{"formula": "LiLa3Ge3", "sg": "Cmcm", "xc": "DFT-r2SCAN", "remark": "the magnetic order is undecided", "largest atomic moment [μB]": 0.16, "magnetisation [T]": 0.09, "size of the spin polarisation at Fermi level [%]": 7, "lead of parallel spins over the best other order [meV per magnetic atom]": 2}